Calculated properties

amorphous HfO2 with 6.7 F per nm², reaction Hf(CH3)* + F* + CH4(g) → Hf(CH3)2* + HF(g) at a top Hf atom (originally bonded to 5 F and 1 O), 1.19 nm² cell by r2SCAN+rVV10 (remark: not checked against measurements; a state may be metastable; one patch of a glass that a learned potential made; the surface is metastable, as it has a lower form) => ΔE of ligand uptake 2.76 eV
conversion of adsorbed CHCCH and adsorbed oxygen into adsorbed CHCC and adsorbed OH on Mo(111) by harmonic transition-state theory on r2SCAN+rVV10//rev-vdW-DF2 (remark: the same calculation in rev-vdW-DF2 missed its lab check on barriers) => lg(kf/s⁻¹) at 200 °C, site-normalised, unit coverages 1.1, lg(kf/s⁻¹) at 300 °C, site-normalised, unit coverages 3.2, lg(kf/s⁻¹) at 400 °C, site-normalised, unit coverages 4.7, log10 kb (s⁻¹ per site, unit coverages) at 300 °C 4.6
RuAl-on-RuAl(100) thermal ALD (Al-terminated starting surface, Ru3(CO)12 pulse, then Al(CH3)3 pulse, then H2 pulse), doses: 10 Pa for 2 s then 100 Pa for 10 s then 100 Pa for 10 s, with 5 s purges by a mean-field microkinetic model on RPBE//rev-vdW-DF2 (worse than guessing on published processes) (remark: this model missed its lab check; growth from the precursor alone may be false; the model has no sink for the precursor's carbon, so any that stays limits growth; no growth of RuAl, with solid C favoured; that may be false, as this functional puts deposition too far uphill; the co-reactant alone keeps depositing its own metal) => net Al atom uptake per ALD cycle at 400 °C 0.00 atoms/nm², net Ru atom uptake per ALD cycle at 400 °C 0.00 atoms/nm²
free-standing (100) slab of polar orthorhombic (Pca21) Hf0.5Zr0.5O2 with 6 cation layers, +3% in-plane biaxial strain, no adsorbates, polar axis along [001], Hf and Zr on alternating planes by r2SCAN+rVV10 (remark: the same calculation in HSE06 missed its lab check; it may have no barrier to the lower form; only metastable; the k-mesh can miss a band edge) => ionisation energy I from bulk Ev at the surface with positive bound charge 8.15 eV, ionization energy from the bulk VBM at the negative polar surface 7.66 eV
alpha-Al2O3, pair made of a substitutional N impurity at the O site and a substitutional C impurity at the O site (N(O)–C(O)), charge +2, spin 1/2, about C1 symmetry, nucleus: C with 1 N at 1.41 Å, 1 O at 1.49 Å and 3 Al at 2.14 to 2.26 Å, part of the defect and with the most spin by HSE06 => principal ¹³C hyperfine coupling constant of smallest magnitude 27.1 MHz, A(¹³C) principal value (second largest in magnitude) 30.5 MHz, ¹³C hyperfine tensor eigenvalue with the largest absolute value 211 MHz, core spin-polarisation contribution to the ¹³C Fermi contact term -68.3 MHz
the gas-phase dissociative ionization e⁻ + AlBr3(NCMe) → AlBr3 + MeCN⁺ + 2 e⁻, NCMe: acetonitrile by ωB97M-V//ωB97X-D3(BJ) (remark: not checked against measurements) => thermodynamic threshold (T = 0 K) 13.04 eV
bond scission step MoON* → MoO* + N* on the Mo/N-terminated (001) facet of β-Mo2N by optB88-vdW//rev-vdW-DF2 (remark: the same calculation in rev-vdW-DF2 missed its lab check) => activation barrier relative to the adsorbed reactant 1.11 eV
gas-phase reaction SiMe3(hfac) → SiMe3 + hfac, hfac: hexafluoroacetylacetonato by a collision-limit estimate on r2SCAN-D4//PBE0-D3(BJ) (remark: not checked against measurements) => upper bound on log10(k∞/s⁻¹) at 200 °C -26.4, upper bound on log10(k∞/s⁻¹) at 300 °C -18.2, upper bound on log10(k∞/s⁻¹) at 400 °C -12.5
the reaction CH2CH(CH2)O* → CH2CHCH2* + O* on Ir(211) by RPBE//rev-vdW-DF2 => activation barrier relative to the adsorbed reactant 0.80 eV
gas-phase reaction SbMe2(OMe) → SbMe2 + OMe by a collision-limit estimate on ωB97M-V//PBE0-D3(BJ) (remark: not checked against measurements) => upper bound on log10(k∞/s⁻¹) at 200 °C -13.2, upper bound on log10(k∞/s⁻¹) at 300 °C -7.7, upper bound on log10(k∞/s⁻¹) at 400 °C -3.9
acid hydrolysis of the Si–C bond in Si(OH)2F-CH2SiH3 (a cluster model of SiC or SiCO) by H3O⁺ in aqueous solution, 3 extra explicit H2O, [etchant] = 1 M, direct route, no adduct by ωB97M-V/C-PCM//B3LYP-D4 (remark: this method missed its lab check; the change with temperature is unreliable; probably too high, as the hydronium must stay beside the bond) => log10 of the reaction rate per bond in 1/s from the Eyring equation at 80 °C with 1 M etchant -13.9, log10 of the reaction rate per bond in 1/s from the Eyring equation at 160 °C with 1 M etchant -10.8
CH3N(CH3)CCH2(ads) → CH3N(CH3)CCH(ads) + H(ads) on NiAl(110) with mixed Al/Ni termination by RPBE//rev-vdW-DF2 (remark: not checked against measurements) => energy change of the surface reaction, each species adsorbed on its own -0.04 eV